DFT results

According to transition-state theory on optB88-vdW//r2SCAN+rVV10 (no better than guessing on published processes), the initial uptake of MoCl5 after the inhibitor aniline (100 Pa; a full layer wherever it stays) on bare Mo(110) versus dried amorphous SiO2, with strained, exposed Si and 1.4 free OH per nm² (precursor at 10 Pa) (remark: r2SCAN+rVV10 missed its lab check on sticking probabilities; first steps on ideal surfaces, not a film's selectivity; one patch of a glass that a learned potential made; the limits are for a further step that takes 1 s or no time; the slab has a lower form; this approach missed its lab check on selectivity; uptake on dried SiO2 is rough) has a lower limit of log10 of the uptake rate on Mo(110) over that on dried SiO2 (250 °C) of 7.4, a lower limit of log10 of the uptake rate on Mo(110) over that on dried SiO2 (400 °C) of -1.4, a upper limit of log10 of the uptake rate on Mo(110) over that on dried SiO2 (250 °C) of 9.2 and a upper limit of log10 of the uptake rate on Mo(110) over that on dried SiO2 (400 °C) of 0.0.